VMo2O6 in P4_2/mnm, No. 136, (001)-oriented surface, 8.3 Å thin film by r²SCAN (remark: doubtful: the cell's symmetry or starting geometry may have kept it from a lower structure) => D(E) averaged from about 0.2 eV below to about 0.2 eV above E_F 0.200 states/eV per atom, spin polarization near E_F 22.44 %, maximum spin magnetic moment on a single atom 1.329 μ_B